Computed values

Crystal & Case & Functional & h above the central plane of the sheet [Å] & Bi Bader charge [e] & Hirshfeld atomic spin moment, Bi [μB] & Spin moment of the whole cell (N↑ − N↓) [μB] & Minimum Bi–Mo distance [Å] & Minimum Bi–Te distance [Å] \\
\hline
lone bismuth adatom on suspended monolayer 1H-MoTe$_{2}$ with one oxygen dopant replacing an Te atom of the upper face & activated state for permeation through the membrane & r2SCAN+rVV10 & -1.81 & 0.32 & 0.02 & 1 & 2.76 & 2.77 \\